zircon-type LuVO<sub>4</sub> (+1.5% uniaxial strain along [001]) was studied in DFT (r2SCAN), where its direction-averaged hole mass m<sub>h</sub> (harmonic mean) equals 5.727 m0, its strain energy equals 2.314 meV atom⁻¹ and its σ (uniaxial, tension positive) equals 3.820 GPa.